Simulation summary

According to HSE, a sulfur-for-silicon substitution (SSi) in zinc-blende SiGe (an ordered alloy, in its lowest form at each charge) (remark: not checked against measurements) has a relaxation volume (charge +2, Fermi level at the valence band top) of 4.4 Å³, a relaxation volume (charge +2, Fermi level at the conduction band bottom) of -1.3 Å³, a slope of the formation energy with tensile biaxial strain in the (001) plane (charge +2, Fermi level at the valence band top) of -30 meV/% and a slope of the formation energy with tensile strain under uniaxial stress along [110] (charge +2, Fermi level at the valence band top) of -14 meV/%. According to DD-r2SCAN, a vacancy of Ge next to a vacancy of O in rutile GeO2 [P42/mnm] (in its lowest form at each charge) (remark: not checked against measurements) has a relaxation volume (charge -2, Fermi level at the valence band top) of 6.2 Å³, a relaxation volume (charge -2, Fermi level at the conduction band bottom) of -10.5 Å³, a slope of the formation energy with tensile biaxial strain in the (001) plane (charge -2, Fermi level at the valence band top) of -218 meV/% and a slope of the formation energy with tensile strain under uniaxial stress along [100] (charge -2, Fermi level at the valence band top) of -57 meV/%. At the r²SCAN level, Mg on Si's site next to interstitial O in β-Si3N4 [P63/m] (in its lowest form at each charge) (remark: not checked against measurements) shows a relaxation volume (charge -1, Fermi level at the valence band top) of 12.0 Å³ and a relaxation volume (charge -1, Fermi level at the conduction band bottom) of 9.7 Å³. At the r²SCAN level, a chlorine-for-silicon substitution (ClSi) in Mo5Si3 [I4/mcm, no. 140] (the 8h Si site) shows a relaxation volume (192-site supercell) of 3.1 Å³, a distance from the defect atom to the nearest Mo atom of 2.43 Å, a displacement of the Cl defect atom from the center of its site of 0.56 Å and a Bader charge of the Cl defect atom of -0.87 e.